At the N12 level, half-Heusler NdNiBi shows a volume of 24 Å^3/atom. At the DFT-PBEsol level, Cr2Ni2AgAu3 (space group No. 69) (lattice parameters set to Cr2Pd2AgAu3 values) shows a density of states within about 0.2 eV of the Fermi energy of 0.764 states/eV per atom, a spin polarisation near the Fermi level of 77.54 %, a Voigt–Reuss–Hill shear modulus of 42.79 GPa, an E_VRH of 113.7 GPa, a highest spin magnetic moment among all atomic sites of 3.532 μB and a Voigt-Reuss-Hill Poisson ratio ν_VRH of 0.328. At the rMS-RPBEl level, B2 PdAl (uniaxially strained by -1% along [111]) shows a density of states within about 0.2 eV of the Fermi energy of 0.312 states/eV per atom, an average Fermi velocity of 10.56 10⁵ m/s, a strain energy of 1.074 meV/atom and a uniaxial stress (+ tensile, − compressive) of -2.495 GPa. According to PBEsol+DMFT, Zr8OsRu (space group No. 2) (uniaxially strained by -1.6% along [001]) has a maximum long-time d-shell magnetic moment in the paramagnetic phase of 0.078 μB, an instantaneous d-shell moment (maximum over sites) of 1.481 μB and a quasiparticle mass enhancement 1/Z of 1.008. At the r2SCAN+D3(BJ) level, PdO2F2 (space group No. 2) (under biaxial strain of +2.4% in the (100) plane) shows a longest O–X distance (X = first-shell neighbor) of 1.290 angstrom and an ε_⊥ (normal to the (100) plane) of -2.946 %. According to GFN1-xTB (tight binding), ordered Ga0.6Al0.4As (space group No. 119) (uniaxially strained by -1.5% along [100]) has a strain energy of 1.296 meV/atom and a uniaxial stress (+ tensile, − compressive) of -1.223 GPa. According to PBEsol+U, YPt4Ag (space group No. 216) (lattice parameters set to CaPt4Ag values) has a density of states within about 0.2 eV of the Fermi energy of 0.687 states/eV per atom. According to MACE-MPA-0 (machine-learned potential), Ga3Al3N4As2 (space group P3m1) has a lowest zone-centre optic mode frequency (negative when imaginary) of 47.28 cm⁻¹.